With PBEsol, we obtain for a (100)-oriented surface of In3GaAs2Sb2 in C2/m (20.1 Å thick layer) a work function Φ of 4.23 eV. With HISS, we obtain for a (11-20)-oriented surface of TaAl in P63/mmc (8.7 Å thick layer) a work function Φ of 3.62 eV. Calculations on the (11-20) surface of AuCuF6 in R-3 (10.6 Å film) with PBEsol yield a work function Φ of 8.66 eV. With LDA, we obtain for a (001)-oriented surface of HfCrP in Pnma (14.9 Å thick layer) a work function Φ of 4.16 eV.